DFT results

## α-Ge
r²SCAN results
remark: doubtful: it includes the strain energy of another functional's geometry
energy relative to the lonsdaleite structure: -17.22 meV/atom

## diamond cubic Si (space group Fd-3m)
GGA-PBEsol results
remark: doubtful: it includes the strain energy of another functional's geometry
energy relative to the lonsdaleite structure: -9.75 meV/atom